Simulation summary

| crystal | space group | system | experiment | functional | remark | result |
|---|---|---|---|---|---|---|
| α-bismuth oxide(010) surface | - | outermost layer O, subsurface Bi, from the bulk band edges | - | HSE06 | - | conduction band minimum below the vacuum level 2.30 eV |
| Fe1 Si1 Zr1(100) surface | Pnma | outermost layer Zr, subsurface Fe | - | r2SCAN | - | on-site magnetic moment μ of the outermost Fe atoms 1.61 μB |
| Ba1 Mg1 P1 | P4/nmm | - | - | r2SCAN+rVV10 | - | relaxation strain of the exfoliated layer -0.4 %; bulk layer spacing d 10.29 angstrom; shortest interatomic distance between layers 4.99 angstrom |
| La3 Mo1 O6(21-34) surface | R-3 | outermost layer LaO, subsurface LaO and O | - | r2SCAN+U | - | theoretical E_gap at the surface 1.39 eV |
| S1 Sc6 Se2(010) surface | P2₁/c | outermost layer a half-occupied layer of Sc, subsurface Se | - | r2SCAN | - | E_vac − EF 3.19 eV |
| Bi2 Ge1 Te4 | R-3m | point defect v_Te, 6c (0, 0, 0.13) | - | HSE06 | - | charge-state transition level (2+/2-) referenced to the VBM 0.62 eV; charge-state transition level (2+/2-) under the CBM 0.38 eV |
| AgZnScF6 | P-31c | (10-10) surface, ending in half a plane of Ag2F4 over ZnSc, from the bulk band edges | - | HSE06 | - | conduction band minimum below the vacuum level 3.04 eV |
| cadmium germanium nitride (CdGeN₂) | I-42d | (001) surface, outermost layer a half-occupied layer of N, subsurface CdGe, from the bulk band edges | - | r2SCAN | - | conduction band minimum below the vacuum level 5.70 eV |
| La1 Rh2 Si2(001) surface | I4/mmm | outermost layer a half-occupied layer of La, subsurface Si | - | r2SCAN | - | scalar surface stress ½ Tr f (positive if tensile) 1.1 N/m |
| α-calcium pentafluoroaluminate(11-2) surface | C2/c | outermost layer F, subsurface F and F, from the bulk band edges | - | r2SCAN | - | ionization potential 9.38 eV |
| MgV6O15 | Cm | - | - | r2SCAN | - | theoretical energy gap for the semiconducting spin direction 2.44 eV |
| dimolybdenum nitride (Mo₂N) | Pmmn | - | Mo2N (phase not stated): formation enthalpy = -19.5 kcal/mol (298.15 K, combustion calorimetry) | r2SCAN | - | formation energy per atom -0.36 eV per atom |
| As1 Ru1 Se1 | P2₁ | point defect Sb_Se, Wyckoff 2a (0.35, 0.88, 0.88), at the chemical potential limit that most favors the defect | - | r2SCAN with HSE06 band edges | further charges may be stable | formation energy (charge 0, Fermi level at VBM) 1.32 eV; formation energy (charge -1, Fermi level at VBM) 1.34 eV |
| Al2 C3 N6(10-11) surface | R-3c | outermost layer N, subsurface CN, from the bulk band edges | - | r2SCAN | - | conduction band minimum below the vacuum level 4.34 eV |
| F2 I1 Na1 O2(010) surface | Cmcm | outermost layer 2 O, subsurface IF₂ | - | r2SCAN | - | position of filled surface states above the valence band edge 0.37 eV; E_CBM − ESS (lowest unoccupied surface state) 0.11 eV; scalar surface stress ½ Tr f (positive if tensile) 0.3 N/m |
| Ir5Sn7 | I4mm | neutral Sn vacancy, site 4b at 0 0.5 0.09, Sn-rich | - | r2SCAN | - | formation energy of the unrelaxed defect 2.63 eV; net magnetic moment change Δμ 0.0 μB |
| LaNi3In6 | Pmmn | (011) surface, ending in La over In | - | r2SCAN | - | outward displacement of the outermost La atoms relative to the slab centre -0.29 angstrom |
| Cu4Ge | I4/m | (110) surface, ending in half a plane of Ge over Cu | - | r2SCAN | - | E_vac − EF 4.73 eV |
| CaSeO4 | I41/a | N on O's site | - | r2SCAN with HSE06 band edges | further charges may be stable | charge-state transition level (3+/2+) referenced to the VBM 1.28 eV; charge-state transition level (3+/2+) under the CBM 4.49 eV; charge-state transition level (2+/1+) referenced to the VBM 1.86 eV; charge-state transition level (2+/1+) under the CBM 3.92 eV; charge-state transition level (1+/0) referenced to the VBM 2.33 eV; charge-state transition level (1+/0) under the CBM 3.45 eV |
| Mn23C6 | Fm-3m | (111) surface, ending in 3 Mn over 3 Mn and 2 C | - | r2SCAN | - | E_vac − EF 4.07 eV |
| Ir1 Mn1 Zr1(101) surface | Imma | outermost layer Zr, subsurface Mn | - | r2SCAN | - | E_vac − EF 3.96 eV |
| Ga4AsP3 | P-43m | P on Ga's site | - | r2SCAN with HSE06 band edges | - | FWHM at 300 K of the luminescence from electron capture by a centre of charge +2 0.30 eV |
| lead bromide iodide (PbIBr) | Pnma | point defect Se_Br | - | r2SCAN+rVV10 with HSE06 band edges | - | charge-state transition level (3+/1+) referenced to the VBM 0.62 eV; charge-state transition level (3+/1+) under the CBM 2.64 eV; charge-state transition level (1+/1-) referenced to the VBM 0.86 eV; charge-state transition level (1+/1-) under the CBM 2.40 eV |
| Ag2 Al2 Se1 Te3 | C2 | point defect Hᵢ, under the most favorable growth conditions for the defect | - | r2SCAN+rVV10 with HSE06 band edges | - | formation energy (charge +1, Fermi level at VBM) 0.97 eV; formation energy (charge -1, Fermi level at VBM) 2.59 eV |